1. the reaction HCOOH* → HCOO* + H* on Mo(110) precovered with 2.3 (EtCp) per nm², 1.75 nm² cell: harmonic transition-state theory on r2SCAN+rVV10//rev-vdW-DF2 (remark: the same calculation in rev-vdW-DF2 missed its lab check on clean surfaces' barriers; any barrier to entering the layer is left out) log10 of the reaction probability per collision from the gas (300 °C, if the layer doesn't block it) 0.0
2. the reaction Ir(EtCp)(chd)* → Ir(cyclo[C(CHCH3)CHCHCHCH])(chd)* + H* on Ir(211) precovered with 1.6 (EtCp) per nm², 1.82 nm² cell, chd: 1,3-cyclohexadiene: harmonic transition-state theory on optB88-vdW//rev-vdW-DF2 (remark: the same calculation in rev-vdW-DF2 missed its lab check on clean surfaces' barriers; may be too fast, as any rise to the separated fragments isn't counted) log10 of the reaction probability per collision from the gas (300 °C, if the layer doesn't block it) 0.0